At the DFT (LDA) level, the monoclinic TiVCo2Si2(010) surface (space group P2_1/m, no. 11) (slab thickness = 5.4 Å) shows a specific surface energy of 3.19 J m-2.

At the DFT-PBEsol level, the (010) surface of Ge5S2Te3 (space group Cm) (8.0 Å film) shows a CBM depth below vacuum of 4.11 eV.

According to DFT-PBEsol, a nanosheet of Mo2WS3Se3 has a mean NN distance of 2.435 Å, a thickness t measured between outermost atomic centres of 3.229 Å, a lattice parameter along the a axis of 5.551 Å, an average distance d_avg from W to the 6 nearest atoms of 2.457 Å and an average distance d_avg from Mo to the 6 nearest atoms of 2.457 Å.

At the PW91 level, tetragonal CdZnO2 (space group P4/mmm, no. 123) shows a density of states within about 0.2 eV of the Fermi energy of 0.038 states/eV per atom.

At the PW91 level, the point defect P_N in trigonal molybdenum mononitride (space group P3m1, no. 156) (on 1 of 18 sublattice sites) (remark: doubtful: it includes the strain energy of another functional's geometry) shows a substitution energy of 1.36 eV.

At the BLYP level, tetragonal ZrTi2N2O (space group I4mm, no. 107) shows a computed bandgap of 0.00 eV.

According to DFT-PBE, the point defect C_P in wurtzite aluminum phosphide (on 1 of 18 sublattice sites) has a lattice parameter along the a axis of 3.848 Å, a unit-cell parameter c of 6.314 Å, a mean distance between the dopant and its 4 nearest neighbours of 2.009 Å and a per-atom volume change ΔV/V_0 of -2.962 %.

At the DFT-PBEsol level, the monoclinic AlInGa4P4As2(010) surface (space group Cm, no. 8) (slab thickness = 5.9 Å) shows a CBM depth below vacuum of 5.15 eV.

According to PW91, the (010) surface of BaPSe3 (space group P21/c) (4.1 Å film) has an E_vac − E_F of 4.45 eV.

According to vdW-DF-C09, the point defect Ga_C in cubic carbon (space group Ia-3, no. 206) (on 1 of 32 sublattice sites) has a net spin magnetic moment per cell of 0.947 μB and a max. atomic spin moment m_s of 0.392 μB.

According to DFT-HSE06, Ti substituting for Y in YAlO3 (space group R32) (25% Ti) (remark: doubtful) has a computed maximum gap around the Fermi energy of 2.841 eV.

According to rev-vdW-DF2, monoclinic Be2Br3Cl (space group Cm, no. 8) has a mean atomic volume of 25.1 Å³/atom.

At the DFT-PBEsol level, the (101) surface of Co2B (space group I4/mcm) (8.0 Å film) shows a mean NN distance of 2.046 Å, a slab thickness between the outermost nuclei of 6.717 Å and a minimum distance between any two atoms of 2.007 Å.

According to DFT-PBE, the orthorhombic magnesium carbonate(110) surface (space group Pnma, no. 62) (slab thickness = 4.7 Å) has a specific surface energy of 0.49 J m-2.

At the DFT (LDA) level, monoclinic HfTiSe4 (space group C2/m, no. 12) shows a density of states within about 0.2 eV of the Fermi energy of 0.234 states/eV per atom.

According to DFT-PBE, the orthorhombic Ta2AsP(010) surface (space group Imm2, no. 44) (slab thickness = 6.8 Å) has a density of states within about 0.2 eV of the Fermi energy of 0.506 states/eV per atom.